Computed values

Calculations on the gas-phase reaction SnHCl3 → SnCl3 + H with ωB97M(2)//PBE0-D3(BJ) yield a BDE at 298 K of 296.1 kJ mol⁻¹.

With ωB97M(2)//PBE0-D3(BJ), we obtain for the gas-phase reaction InMe2(acac) → InMe2 + acac (acac: acetylacetonato) (remark: not checked against measurements) a BDE at 298 K of 405.8 kJ mol⁻¹.